{"compound": "KAg3ZrSe3S", "space_group": "R3m", "method": "LAK", "ΔH_mix relative to KAg3ZrSe4 (P-43m) and KAg3ZrS4 (P-43m) [meV atom⁻¹]": -3.633}
{"compound": "KAg3ZrSeS3", "space_group": "R3m", "method": "PBEsol", "remark": "doubtful: the cell and its end members may not have kept one structure", "ΔH_mix relative to KAg3ZrSe4 (P-43m) and KAg3ZrS4 (P-43m) [meV atom⁻¹]": -9.14}